Computed values

compound; space group; system; functional; remark; surface energy [J/m²]
PtPd5GeSi2; Amm2; (010) surface, 11.2 Å film; SevenNet-l3i5 (machine-learned potential); -; 1.22
ZrHfCSi(110) surface; P4/mmm, No. 123; 7.5 Å thick layer; MS-B86bl; doubtful: it includes the strain energy of another functional's geometry; 0.92
Fe3Mn(110) surface; P4/mmm, No. 123; 5.9 Å thick layer; PBEsol; doubtful: the cells may be in different spin or electronic states, so their differences needn't come from the stated change; 2.84
Ag2ClBr(100) surface; Fmm2, No. 42; 11.2 Å thick layer; PBEsol; -; 0.08
Cs2SbOF5(100) surface; I4mm, No. 107; 12.6 Å thick layer; PBEsol+D3(BJ); doubtful: it includes the strain energy of another functional's geometry; 0.25
MnFe2Ni; P-6m2; (11-20) surface, 7.3 Å film; r2SCAN; doubtful; 1.81
ZnHgTe2(110) surface; I-42d, No. 122; 8.9 Å thick layer; MS-B86bl; doubtful: it includes the strain energy of another functional's geometry; 0.13
Ti2AlC; R3m; (11-20) surface, 9.1 Å film; LDA; doubtful: it includes the strain energy of another functional's geometry; 2.68
Sn5Mg2(100) surface; P4/mbm, No. 127; 10.4 Å thick layer; r2SCAN; doubtful: it includes the strain energy of another functional's geometry; 0.41
barium hexaboride(311) surface; Pm-3m, No. 221; 6.4 Å thick layer; r2SCAN; -; 2.34
Pt3Cu2; R-3m; (0001) surface, 10.8 Å film; HSE06; doubtful: it includes the strain energy of another functional's geometry; 0.97
Rh2Ru(001) surface; I4/mmm, No. 139; 17.0 Å thick layer; r2SCAN+SOC; -; 2.52
GaY3Se2(010) surface; Immm, No. 71; 11.5 Å thick layer; MACE-MPA-0 (machine-learned potential); -; 0.71
Au2Pt7(0001) surface; P-31m, No. 162; 13.7 Å thick layer; PET-OMAD-S (machine-learned potential); -; 1.53
Zn2Hg2CdTe5(100) surface; C2, No. 5; 20.0 Å thick layer; vdW-DF3-opt2; doubtful: it includes the strain energy of another functional's geometry; 0.50
InPt3Rh(001) surface; Cmcm, No. 63; 5.9 Å thick layer; rev-vdW-DF2; doubtful: it includes the strain energy of another functional's geometry; 1.95
AlGa2Sr(010) surface; Pnma, No. 62; 10.4 Å thick layer; PET-OMat-S (machine-learned potential); -; 0.75
Ni3Pt3Ir(10-11) surface; R-3, No. 148; 11.0 Å thick layer; PET-OMat-S (machine-learned potential); -; 2.40
Cu2AgLa8(110) surface; C2/m, No. 12; 9.9 Å thick layer; HSE06; doubtful: it includes the strain energy of another functional's geometry; 0.89
ZnInScSe3(110) surface; Cmcm, No. 63; 3.7 Å thick layer; vdW-DF; doubtful: it includes the strain energy of another functional's geometry; 0.59
Si3CSn2(010) surface; Cm, No. 8; 3.8 Å thick layer; r2SCAN+SOC; -; 0.83
CuCaO2(110) surface; Cmmm, No. 65; 13.5 Å thick layer; AM05; doubtful: it includes the strain energy of another functional's geometry; 1.24
Zn3MgS3Se(11-20) surface; P3m1, No. 156; 5.8 Å thick layer; HSE06; -; 0.48
calcium titanium oxide(10-11) surface; R-3, No. 148; 17.4 Å thick layer; rigid-ion Morse (force field); -; 1.41